In the lab, unstrained MgO (Fm-3m) shows a band gap of 7.8 eV (direct).
Task: estimate the B1WC result for magnesium oxide (MgO) (+3% shear deformation between [001] and [110]).
Answer: calculated direct band gap 6.152 eV

Q: What does HSE give for In4P3As [P3m1, no. 156] (under uniaxial strain of +2.4% in the [0001] direction, other dimensions fixed)?
A: The calculated direct band gap is 0.801 eV, the energy relative to the unstrained structure is 6.036 meV per atom and the axial stress under uniaxial loading (tensile positive) is 3.006 GPa.